Crystal & Space group & System & expt. & Method & Result \\
\hline
Cu$_{2}$GeS$_{3}$ & Imm2, No. 44 & - & Cu2GeS3 (high-temperature, F-43m): density 4.45 g/cm³ & r2SCAN & lattice constant a 3.748 Å; lattice constant b 11.10 Å; lattice constant c 5.277 Å; density 4.475 g/cm³; mean distance to the nearest neighbour 2.247 Å; shortest distance between two atoms 2.211 Å \\
calcium titanate-type Al$_{2}$MgO$_{4}$ & - & substitutional Au impurity at the Mg site, 1 in 10 & - & r2SCAN & lattice constant a 2.788 Å; lattice constant b 9.210 Å; lattice constant c 9.433 Å; mean distance from the doped site to its 6 nearest neighbours 2.276 Å; change in volume per atom 1.546 % \\
Al$_{4}$Ni$_{3}$Co & Cmmm, No. 65 & substitutional Zn impurity at the Al site, 6.25% Zn & - & PBEsol & lattice constant a 5.685 Å; lattice constant b 11.51 Å; lattice constant c 2.838 Å; mean distance from the doped site to its 8 nearest neighbours 2.491 Å; change in volume per atom -0.144 % \\
Ni$_{6}$RhFe & P4/mmm, No. 123 & - & - & PBEsol & lattice constant a 5.007 Å; lattice constant c 3.511 Å \\